DFT results

| formula | symmetry | case | functional | result | measured |
|---|---|---|---|---|---|
| fcc In | - | - | r2SCAN meta-GGA | density 7.27 g/cm³; cohesive energy 2.40 eV/atom; states at Fermi level 0.437 per eV per atom | In (I4/mmm): cohesive energy 57 kcal/mol (0 K, heat of sublimation); In (distorted fcc, I4/mmm): density 7.3 g/cm³ |
| cubic Ca₃N₂ | - | ISPIN = 1 | r2SCAN meta-GGA | density 2.66 g/cm³; cohesive energy 4.13 eV/atom | Ca3N2 (Ia-3): density 2.63 g/cm³ (288 to 298 K) |
| ZnHf6N4 | Cmcm | - | r2SCAN meta-GGA | density 13.20 g/cm³; energy above competing phases 33 meV/atom; cohesive energy 6.80 eV/atom; states at Fermi level 0.33 per eV per atom | - |
| TeSe | P1 | - | r2SCAN+rVV10 | density 5.69 g/cm³; energy above competing phases 2 meV/atom; cohesive energy 2.62 eV/atom | - |
| ThCu₂ | P6/mmm | - | r2SCAN meta-GGA | density 10.36 g/cm³; energy above competing phases -31 meV/atom; cohesive energy 4.75 eV/atom; states at Fermi level 0.62 per eV per atom | - |
| chalcopyrite CaGeN₂ | - | - | r2SCAN+rVV10 | density 4.50 g/cm³; energy above competing phases -142 meV/atom; cohesive energy 4.83 eV/atom | - |
| Mg₃₁RuC₄₈ | Cm | - | r2SCAN meta-GGA | density 2.76 g/cm³; energy above competing phases 147 meV/atom; cohesive energy 5.17 eV/atom | - |
| Hf₆N | P-31m | - | r2SCAN+rVV10 | density 13.23 g/cm³; energy above competing phases 11 meV/atom; cohesive energy 7.04 eV/atom; states at Fermi level 0.66 per eV per atom | - |
| MnPdGe | P-62m | - | r2SCAN meta-GGA | density 8.42 g/cm³; energy above competing phases -23 meV/atom; cohesive energy 4.14 eV/atom; states at Fermi level 0.41 per eV per atom | - |
| LaAu₂Al₂ | P4/nmm | - | r2SCAN meta-GGA | density 9.37 g/cm³; energy above competing phases -43 meV/atom; cohesive energy 4.42 eV/atom; states at Fermi level 0.54 per eV per atom | - |
| Ta₂O₅ | Pmmn | - | r2SCAN meta-GGA | density 7.59 g/cm³; energy above competing phases 14 meV/atom; cohesive energy 7.38 eV/atom | Ta2O5 (rhombic): density 8.2 g/cm³, cohesive energy 7.1745 eV per atom (0 K) |
| Sc₅As₄Se | Immm | - | r2SCAN+rVV10 | density 4.94 g/cm³; energy above competing phases 2 meV/atom; cohesive energy 5.30 eV/atom; states at Fermi level 0.20 per eV per atom | - |